With transition-state theory on rev-vdW-DF2//r²SCAN+rVV10, we obtain for the reaction C6H5S* + H* → PhSH at a full inhibitor layer of benzenethiol (bound by PhSH + NH2* → C6H5S* + NH3; 3.4 per nm²) on amorphous Si3N4 with 4.3 NH2 and 4.3 NH per 100 Å² of surface (1.16 nm² cell) (remark: r2SCAN+rVV10 missed its lab check on layers' densities and losses; its edge-sharing tetrahedra may be unusually reactive; one patch of a glass that a learned potential made; the slab has a lower form; with estimated vibrations) an Arrhenius activation energy of the gaseous product's desorption step, 250 °C of 0.68 eV and a 250 °C desorption rate constant of the gaseous product, as log10(k/s⁻¹) of 10.3.
Calculations on a Zn atom (bonded to 4 O; 3.26 Å from the defect) at an O vacancy (charge 0; the missing O was bonded to 2 In and 1 Zn; nearest metals In at 1.6 Å, In at 1.7 Å, Zn at 2.2 Å, Ga at 3.2 Å and Zn at 3.3 Å) in a-InGaZnO4 at a low density of 5.24 g/cm³ with r²SCAN (remark: not checked against measurements; a learned potential made the glass; with the core hole its sign may differ) yield an initial-state Zn 1s core-level binding energy shift relative to the Zn average in the defect-free film of 0.29 eV and a Zn 1s binding energy shift in the initial-state approximation, relative to the same atom without the defect of 0.20 eV.
With rev-vdW-DF2, we obtain for PH* + * → H* + P* on Al/Ir-terminated IrAl(110), with * a surface site (remark: the saddle is mainly another motion than the bond's breaking) a r(P···H) of the scissile bond in the transition structure of 1.46 Å, an abs(ν_imag) at the TS, rigid slab of 439 cm-1, a net Bader charge of the adsorbate at the transition state of -0.42 e and a zero-point energy contribution to the forward activation barrier of -0.04 eV.
With HSE06 at r²SCAN's lattice, we obtain for N on O's site next to interstitial H in α-Al2O3 [R-3c] (charge 0, C1 symmetry, local vibrational mode: the 3rd highest of 3, a bend or wag of H across its bond to N) a harmonic frequency ω of 986 cm-1.
With PBEsol + transition-state theory with r²SCAN vibrations, we obtain for V_HfV_Si in HfSi [Pnma, No. 62] (remark: the same calculation in r2SCAN missed its lab check on diffusion in compounds) a log10(D_defect,b / cm² s⁻¹) at 300 °C of -16.2.
Calculations on an unsupported (111) nanosheet of 5 cation layers taken from the cubic P-43m polymorph of ZrO2 (at +3% biaxial strain, bare, held to its symmetry) with r²SCAN on r²SCAN+rVV10 geometries (remark: not checked against measurements; keeps its phase only while its symmetry is held) yield an E_surf (mean of both faces, relative to the equally strained crystal) of 1.38 J m-2, an E_rel (ref. bulk m-phase, P21/c, at zero strain) of 564.9 meV per cation and a vacuum-level shift on going from the negatively to the positively polarised face of 0.09 eV.
With rev-vdW-DF2, we obtain for MoI* on Si-precovered Mo(110), 14.3 Si nm⁻² (1.12 nm² cell) (remark: the surface itself rearranges; an adsorbed state may be short-lived) a net adsorbate charge (Bader partitioning of the electron density) of -0.03 e, an adsorbate-induced work function change of 0.33 eV and a highest harmonic vibrational frequency of the adsorbate of 208 cm-1.
Calculations on the gas-phase oxidative-addition pathway from Co(CO)2(NO) + NH3 to CoH(NH2)(CO)2(NO) with ωB97X-D3(BJ) (remark: spin-contaminated; a species has a lower, rearranged form; the path may end in a higher isomer of the product) yield a q(Co) (Hirshfeld, product) of 0.03 e.